{"compound": "a-SiO2 (4.1 OH/nm²)", "system": "reaction O-H* + Zr(NMe2)4 → O-Zr(NMe2)3* + HNMe2 (Zr(NMe2)4 = tetrakis(dimethylamido)zirconium) at a full inhibitor layer of acetic acid (bound by AcOH + OH* → C2H3O2* + H2O; 3.4 per nm²), less one molecule per cell,, A = 1.45 nm² per cell", "method": "HSE06-D3(BJ)//r2SCAN+rVV10", "remark": "not checked against measurements; one patch of a glass that a learned potential made; the slab has a lower form", "reaction energy from the separated reactants to the adsorbed products [eV]": -2.30, "overall reaction energy, separated reactants to separated products [eV]": -1.53}
{"compound": "the reaction CHNH* → CNH* + H* on Ru(10-15)", "method": "RPBE//rev-vdW-DF2", "remark": "not checked against measurements", "reaction energy for separately adsorbed reactants and products [eV]": -0.63}
{"compound": "MoO2Cl2* → MoO2Cl* + Cl* on Mo(110)", "method": "r2SCAN+rVV10//rev-vdW-DF2", "remark": "this method puts whole depositions too far uphill", "reaction energy for separately adsorbed reactants and products [eV]": -0.42}
{"compound": "SiI2* ⟶ SiI* + I* dissociation on the mixed Ru/Si-terminated (110) facet of RuSi (CsCl type)", "method": "rev-vdW-DF2", "remark": "not checked against measurements", "reaction energy for separately adsorbed reactants and products [eV]": -0.39}
{"compound": "bare Cu(111) surface", "system": "reaction Hf(OtBu)4 → Hf(OtBu)3* + OtBu* (Hf(OtBu)4 = tetrakis(tert-butoxo)hafnium) at a full inhibitor layer of acetylacetone (enol) (bound by Hacac → C5H7O2* + ½ H2; 2.7 per nm²), A = 1.48 nm² per cell", "method": "r2SCAN+rVV10", "remark": "not checked against measurements; the inhibitors move aside, over an unknown barrier", "reaction energy from the separated reactants to the adsorbed products [eV]": -0.17}
{"compound": "the reaction CHNH2* → CHNH* + H* on Si-terminated IrSi(011) (axes b < a < c)", "method": "r2SCAN+rVV10//rev-vdW-DF2", "remark": "not checked against measurements", "reaction energy for separately adsorbed reactants and products [eV]": -0.45}
{"compound": "Si(001)-(2×1), bare except at the reaction site", "system": "reaction In(CH3)2* → InCH3* + CH3* (decomposition of an adsorbed fragment; the group's CH3 moves to a surface Si atom that is three or more bonds from its site, and its In atom bonds to a surface Si atom that is two bonds from its site) at the two atoms of one dimer (Si-In(CH3)2 and Si-CH3), A = 2.36 nm² per surface cell", "method": "HSE06-D3(BJ)//r2SCAN+rVV10", "remark": "not checked against measurements; the path was followed in a higher electronic state; the surface rearranged as it relaxed", "reaction energy, E(products) − E(reactants) [eV]": -1.43}
{"compound": "amorphous Si3N4 surface with 4.3 NH2 nm⁻² and 4.3 NH nm⁻²", "system": "reaction [C5H7O2]* + HfCp(OMe)3 → OMe* + [C5H7O2]Hf(C5H5)(OMe)2 (HfCp(OMe)3 = (cyclopentadienyl)trimethoxohafnium) at a full inhibitor layer of acetylacetone (enol) (bound by Hacac + NH2* → C5H7O2* + NH3; 3.4 per nm²), less one molecule per cell,, A = 1.16 nm² per cell", "method": "r2SCAN+rVV10", "remark": "not checked against measurements; its edge-sharing tetrahedra may be unusually reactive; one patch of a glass that a learned potential made; the slab has a lower form", "reaction energy from the separated reactants to the adsorbed products [eV]": -1.85, "overall reaction energy, separated reactants to separated products [eV]": -0.60}
{"compound": "TiN(100) (clean surface)", "system": "reaction Ru(tmm)(CO)3 → Ru(tmm)(CO)2* + CO* (Ru(tmm)(CO)3 = tricarbonyl(trimethylenemethane)ruthenium) at a full inhibitor layer of 3-hexyne (bound by hexyne → C6H9* + ½ H2; 2.8 per nm²), A = 1.78 nm² per cell", "method": "r2SCAN+rVV10", "remark": "not checked against measurements; its electronic state is in doubt", "reaction energy from the separated reactants to the adsorbed products [eV]": 0.55}
{"compound": "the reaction CH3C(C)OH* → CH2C(C)OH* + H* on Ir(211)", "method": "optB88-vdW//rev-vdW-DF2", "remark": "not checked against measurements", "reaction energy for separately adsorbed reactants and products [eV]": -0.21}
{"compound": "elementary reaction Ti(CH3CH(CH2)CH3)F3* → TiF3* + CH3CH(CH2)CH3* on the Al termination of Al3Ti(110)", "method": "rev-vdW-DF2", "remark": "this method puts whole depositions too far uphill", "reaction energy for separately adsorbed reactants and products [eV]": 0.58}
{"compound": "the reaction MoOCl4* + Si* → MoOCl3* + SiCl* on Mo/Si-terminated tetragonal MoSi2(110)", "method": "r2SCAN+rVV10//rev-vdW-DF2", "remark": "this method puts whole depositions too far uphill", "reaction energy for separately adsorbed reactants and products [eV]": -0.43}
{"compound": "reaction W((CH3)3CN)2(CH3NCH2)(N(CH3)2)* → W((CH3)3CN)2(N(CH3)2)* + CH3NCH2* on W(110)", "method": "rev-vdW-DF2", "remark": "this method puts whole depositions too far uphill", "reaction energy for separately adsorbed reactants and products [eV]": -0.83}
{"compound": "a-Al2O3 (7.2 OH/nm²)", "system": "reaction CHO2* + H* → H2 + CO2* at a full inhibitor layer of HCOOH (bound by HCOOH + OH* → CHO2* + H2O; 4.5 per nm²), A = 1.11 nm² per cell", "method": "r2SCAN+rVV10", "remark": "this method missed its lab check on layers' densities and losses; a product that is written as adsorbed lies loose; one patch of a glass that a learned potential made; other bonds change too; the initial surface has a lower form; the slab has a lower form", "reaction energy with products at infinite separation [eV]": 1.01}
{"compound": "surface reaction CH3CH(CH2)CH3_ads → CH3C(CH2)CH3_ads + H_ads on IrAl(110), Al/Ir termination", "method": "optB88-vdW//rev-vdW-DF2", "remark": "not checked against measurements", "reaction energy for separately adsorbed reactants and products [eV]": -0.48}
{"compound": "the reaction CHCHCHCHCHO* → CHCHCHCHCO* + H* on Co(0001)", "method": "optB88-vdW//rev-vdW-DF2", "remark": "not checked against measurements", "reaction energy for separately adsorbed reactants and products [eV]": -0.18}